DFT-r2SCAN run on LaAgHf2O6 (space group Pmn2_1, No. 31), neutral Ag vacancy (V_Ag), 40-atom cell, chemical potentials of the pure elements (remark: doubtful: it includes the strain energy of another functional's geometry) finished: formation energy E_f = 1.24 eV
HSE06@PBE run on ZrO2 (space group P42/nmc), (100) surface, 7.2 Å film finished: calculated smallest direct gap = 5.437 eV [experimental value: ZrO2 (tetragonal, P42/nmc): smallest direct gap = 5.87 eV (film, nanostructure, 5 nm layers in Al2O3 nanolaminate, Al2O3 absorption subtracted, optical transmission and reflection)]
AM05 run on LiCuTi4S8 (space group F-43m, No. 216) finished: mean atomic volume = 17.7 Å³/atom
DFT (LDA) run on wurtzite GaAs (space group P63mc), (10-10) surface, 6.9 Å film finished: E_vac − E_VBM = 5.03 eV [experimental value: GaAs (phase not stated): ionisation energy = 5.47 eV (photothreshold)]
DFT-r2SCAN run on Be2SiGeAs4 (space group I-4, No. 82), neutral As vacancy (V_As), supercell of 32 atoms finished: largest on-site spin moment = 0.154 μ_B
LAK run on Pb3S2Se (space group P-3m1, No. 164) (remark: doubtful: it includes the strain energy of another functional's geometry) finished: E_f = -0.72 eV atom⁻¹
r2SCAN+D4 run on α-strontium disilicide, (001)-oriented surface, d_slab = 4.9 Å finished: surface formation energy = 0.97 J m-2
HSE06@PBE run on SnSi2Ge3 (space group I-4m2, No. 119), (100)-oriented surface, hydrogen-terminated film, 4.0 Å thick finished: calculated band gap E_g = 2.14 eV
DFT-r2SCAN run on HfCoNiSi2 (space group C2/m, No. 12), (010)-oriented surface, d_slab = 3.7 Å finished: mean density of states in a window of roughly ±0.2 eV centred on E_F = 0.582 states/eV per atom
PET-OMat-S+D3(BJ) (machine-learned potential) run on HfZrS3Se (space group Cm, No. 8) finished: mean atomic volume = 22.4 Å³/atom
DFT-PBEsol run on zinc oxide (ZnO), film with its surfaces parallel to the (110) planes, ~9 Å thick, outermost Zn replaced by Ni finished: mean density of states in a window of roughly ±0.2 eV centred on E_F = 0.315 states/eV per atom, spin polarisation near the Fermi level = -85.43 %, largest on-site spin moment = 1.453 μ_B
DFT-PBE run on β-iron monoboride, (001)-oriented surface, d_slab = 4.0 Å finished: mean density of states in a window of roughly ±0.2 eV centred on E_F = 0.375 states/eV per atom, spin polarisation near the Fermi level = -40.75 %, largest on-site spin moment = 2.337 μ_B